cubic SrVO3 (space group Pm-3m) by hybrid DFT (HSE06) (remark: doubtful) → net moment 0.20 μB/atom
L10 MnPd (space group P4/mmm, no. 123) by DFT (r2SCAN) (remark: not the ground state) → net moment 2.29 μB/atom
tetragonal LiLuCrO4 (space group P4/nmm, no. 129) by PBE+U → net moment 0.29 μB/atom
Ni3Fe (space group C2/m), +1% biaxial strain in the (001) plane, other dimensions held by revPBE → net moment 1.19 μB/atom; vs lab value: unstrained Ni3Fe (Cu3Au type, Pm-3m): saturation moment per atom 1.2 μB (ordered, approximate)
rhombohedral BiFeO3 (space group R3c, no. 161), +1% equibiaxial strain in (0001), other strain components zero by revTPSS (remark: not the ground state) → net moment 0.74 μB/atom; vs lab value: BiFeO3 (perovskite): saturation moment per atom 0.01 μB (in a saturating field, 5 K, weak ferromagnetism of canted antiferromagnet, epitaxial film, SQUID magnetometry)
trigonal TaReS3Se (space group P3m1, no. 156) by PBE+D3(BJ) → net moment 0.04 μB/atom
hexagonal Hf3Cr2Ga3 (space group P63/mcm, no. 193) by DFT (PBE) → net moment 0.00 μB/atom
SmO (space group F-43m), at 12 GPa by DFT (r2SCAN) → net moment 3.00 μB/atom
AgMnO2 (space group P63/mmc), on the lattice of AgNiO2 by vdW-DF → net moment 0.53 μB/atom
tetragonal W2CrO9 (space group P4/mmm, no. 123) by DFT (PBEsol) → net moment 0.03 μB/atom
Cr2HfTiN4 (space group P2/m), +1.2% shear strain between [100] and [010] by DFT (PBEsol) (remark: doubtful) → net moment 0.52 μB/atom
hexagonal ordered W0.5Mo0.5Co3 (space group P-6m2, no. 187) by WC → net moment 0.15 μB/atom
Li8VO6 (space group R-3), on the lattice of Li8HfO6 by DFT (PBE) → net moment 0.07 μB/atom
Ni2In-type FeNiGe, +2.4% equibiaxial strain in (11-20), other strain components zero by DFT (PBE) → net moment 0.84 μB/atom
monoclinic LaNiGe (space group P21/c, no. 14) by DFT (PBE) → net moment 0.00 μB/atom
tetragonal KCuVN2 (space group P-4m2, no. 115), -1.5% (001) biaxial strain by hybrid DFT (HSE06) (remark: doubtful) → net moment 0.20 μB/atom
monoclinic CaTiCd4Sb4 (space group P2/m, no. 10) by rSCAN → net moment 0.19 μB/atom
rhombohedral MnVO3 (space group R-3, no. 148), P = 3 GPa by HSEsol → net moment 0.80 μB/atom
tetragonal NiPd (space group P4/mmm, no. 123), P4/mmm ordering, 22% unlike pairs by DFT (PBE) → net moment 0.47 μB/atom
SrEuSn3 (space group Pnna) by PBE+U → net moment 1.45 μB/atom
cubic MoNiSi (space group F-43m, no. 216), at the lattice parameters of MoIrSi by DFT (PBEsol) → net moment 0.59 μB/atom
MnNiSSe (space group Pmc21), -0.5% uniaxial strain along [100] by DFT-LDA → net moment 0.76 μB/atom
TaCo (space group P-6m2) by vdW-DF-C09 (remark: doubtful) → net moment 0.38 μB/atom
monoclinic Cs2Ni2Cl3I3 (space group Cm, no. 8), opposite spins on successive (001) layers by DFT (PBE) → net moment 0.00 μB/atom